Computed values

Calculations on GeSb2SeTe3 in R3m with DFT-r2SCAN yield a reciprocal of the direction-averaged inverse hole effective mass of 0.098 mₑ.

With DFT (LDA), we obtain for YSc2F9 in P-3m1 (remark: doubtful) a reciprocal of the direction-averaged inverse hole effective mass of 3.727 mₑ.

Calculations on Li9BiSb2 in Immm, no. 71 with WC yield a reciprocal of the direction-averaged inverse hole effective mass of 0.257 mₑ.

With DFT-PBEsol, we obtain for Tl2Ga2SeTeS2 in Pma2, no. 28 (remark: doubtful: the gap is so narrow that the bands may be inverted) a reciprocal of the direction-averaged inverse hole effective mass of 0.409 mₑ.

Calculations on LuAlTa2O8 in Immm, no. 71 with PW91 yield a reciprocal of the direction-averaged inverse hole effective mass of 1.313 mₑ.

With DFT-r2SCAN, we obtain for Cd3HgZnSe5 in Cm, no. 8 a reciprocal of the direction-averaged inverse hole effective mass of 0.194 mₑ.

Calculations on Ba4SnPb3S8 in P1, no. 1 with DFT (LDA) yield a reciprocal of the direction-averaged inverse hole effective mass of 0.481 mₑ and a ΔH_mix relative to BaSnS2 (P21/c) and BaPbS2 (P21/c) of 6.717 meV/atom.

Calculations on WMoTe4 in C2/m, no. 12 with rev-vdW-DF2 (remark: doubtful) yield a reciprocal of the direction-averaged inverse hole effective mass of 1.528 mₑ.

Calculations on In2Ga2SSe3 in Cm with PBE+rVV10L yield a reciprocal of the direction-averaged inverse hole effective mass of 0.205 mₑ.

With rev-vdW-DF2, we obtain for a 2D sheet of SnSSe in C2/m, no. 12 (2L) (remark: doubtful) a reciprocal of the direction-averaged inverse hole effective mass of 0.400 mₑ.

With DFT (LDA), we obtain for a 2D sheet of Ga2TeSe in P63mc, no. 186 (number of layers: 1) a reciprocal of the direction-averaged inverse hole effective mass of 0.183 mₑ.

Calculations on a 2D sheet of AuBr (aurous bromide) in P42/ncm, no. 138 (number of layers: 1) with PBE+D3(BJ) (remark: doubtful) yield a reciprocal of the direction-averaged inverse hole effective mass of 0.532 mₑ.

Calculations on AlAsO4 (aluminum orthoarsenate) in I-4, no. 82 with DFT-PBEsol (remark: doubtful) yield a reciprocal of the direction-averaged inverse hole effective mass of 6.064 mₑ.

Calculations on ScSbSe2Te in R3m, no. 160 with DFT-r2SCAN yield a reciprocal of the direction-averaged inverse hole effective mass of 0.492 mₑ.

With rev-vdW-DF2, we obtain for a 2D sheet of Ge4SSeTe2 in Pm, no. 6 (number of layers: 1) (remark: doubtful) a reciprocal of the direction-averaged inverse hole effective mass of 0.373 mₑ.

With rev-vdW-DF2, we obtain for PbV2O6 in C2/m (remark: doubtful) a reciprocal of the direction-averaged inverse hole effective mass of 3.285 mₑ.

Calculations on MgZn3O4 in Cmc21, no. 36 with DFT-r2SCAN yield a reciprocal of the direction-averaged inverse hole effective mass of 0.830 mₑ.

Calculations on InGaSc2O6 in Cm with DFT-PBE yield a reciprocal of the direction-averaged inverse hole effective mass of 3.269 mₑ.

With DFT-PBEsol, we obtain for InGaAl6B4As12 in P1, no. 1 a reciprocal of the direction-averaged inverse hole effective mass of 0.162 mₑ.

Calculations on BiSbS2I2 in Pmn21, no. 31 with PBE+D3(BJ) (remark: doubtful) yield a reciprocal of the direction-averaged inverse hole effective mass of 0.557 mₑ.

With r²SCAN+rVV10, we obtain for Zr2TiSnN4Cl4 in Fmm2 (remark: doubtful) a reciprocal of the direction-averaged inverse hole effective mass of 0.679 mₑ.

With DFT (LDA), we obtain for a 2D sheet of Ge2SSe in P21/m, no. 11 (number of layers: 1) (remark: doubtful) a reciprocal of the direction-averaged inverse hole effective mass of 0.300 mₑ.

With DFT-PBEsol, we obtain for Ba2SnPbO6 in I4/m, no. 87 a reciprocal of the direction-averaged inverse hole effective mass of 1.387 mₑ and a highest Gamma-point phonon wavenumber of the calculated cell of 663.9 cm⁻¹.

Calculations on Ag10P2S8I3Cl in Cm, no. 8 with DFT-r2SCAN (remark: doubtful) yield a reciprocal of the direction-averaged inverse hole effective mass of 1.300 mₑ.